{"formula": "Ge₅Si₈C", "sg": "R3m, rhombohedral", "case": "(0001) biaxial strain, ε = -3%", "xc": "r2SCAN+rVV10", "N(E) within ~0.4 eV of EF [states/eV per atom]": 0.083}